Simulation summary

rev-vdW-DF2 run on Mg3Pd2In (space group P4/mmm, no. 123), (110) slab, 6.6 Å film (remark: doubtful: it includes the strain energy of another functional's geometry) finished: surface energy = 1.00 J/m²
WC run on LaYRuCu (space group F-43m), (110) surface, 4.9 Å film (remark: doubtful: it includes the strain energy of another functional's geometry) finished: surface energy = 1.05 J/m²
PET-MAD-S 1.6 (machine-learned potential) run on Mg2PdAl (space group P63/mmc), (0001) surface, 17.2 Å film finished: surface energy = 0.92 J/m²
DFT (PBEsol) run on Pt2Pd4In (space group C2/m), (110) surface, 10.7 Å film finished: surface energy = 1.95 J/m²
DFT (LDA) run on beta-USi2 (space group P6/mmm, no. 191), (11-20) slab, 10.0 Å film (remark: doubtful: it includes the strain energy of another functional's geometry) finished: surface energy = 1.63 J/m²
hybrid DFT (HSE06) run on ZnGaSnSb3 (space group Imm2, no. 44), (100) slab, 8.8 Å film (remark: doubtful: it includes the strain energy of another functional's geometry) finished: surface energy = 0.54 J/m²
DFT (r2SCAN) run on Mg2PdSn2 (space group I41/amd), (001) surface, 14.7 Å film finished: surface energy = 0.76 J/m²
DFT (PBEsol) run on CrV2MoN4 (space group P3m1, no. 156), (11-20) slab, 5.5 Å film finished: surface energy = 2.92 J/m²